DFT results

SiGe in P-6m2, no. 187, (11-20) facet, 7.8 Å film, hydrogen-capped by r2SCAN → nucleus-to-nucleus film thickness excluding hydrogen atoms 5.825 Å, closest contact distance among atoms other than hydrogen 2.354 Å